First-principles data

At the r2SCAN with HSE06 band edges level, the point defect Ni$_{Nb}$ in orthorhombic KNb$_3$O$_8$ in Cmcm (at (0, 0.37, 0.06), Wyckoff 8f) (remark: further charges may be stable) shows a transition level above valence band (0/-1) of 2.01 eV, a transition level below conduction band (0/-1) of 2.11 eV, a transition level above valence band (-1/-2) of 2.63 eV and a transition level below conduction band (-1/-2) of 1.49 eV.
According to r2SCAN with HSE06 band edges, the point defect Sb$_{Bi}$ in trigonal BaBiO$_6$Sb in P$\bar{3}$1c (remark: Its formation energy is below zero at every Fermi level, so either the crystal takes up this defect in bulk, or a competing phase that would limit it isn't listed) has a transition level above valence band (+1/0) of 0.91 eV and a transition level below conduction band (+1/0) of 2.45 eV.